ZrNbGa in I4/mmm, (100) surface, 5.7 Å film | HSE12s | E_vac − E_F 3.61 eV